crystal	space group	functional	density of states within about 0.4 eV of the Fermi energy [states/eV per atom]
V5Au	No. 65	r2SCAN+SOC	0.961
Hf3Cu	No. 123	HSEsol	0.678